{"formula": "tetragonal Mg2La2Sb2As", "sg": "I4/mmm", "xc": "MACE-MPA-0 (machine-learned potential)", "bulk modulus K [GPa]": 52}
{"formula": "orthorhombic Tl2PdF3Br", "sg": "Amm2", "case": "+2.25% [001]/[100] shear strain", "xc": "B3PW91", "calculated bandgap energy [eV]": 3.20}
{"formula": "tetragonal calcium zirconium oxide (Ca2ZrO4)", "sg": "I4/mmm", "xc": "LAK", "mean atomic volume [Å³ per atom]": 14.7}
{"formula": "Zr4PtSi4", "sg": "C2/m", "xc": "PET-OMat-S (machine-learned potential)", "mean atomic volume [Å³ per atom]": 17.4}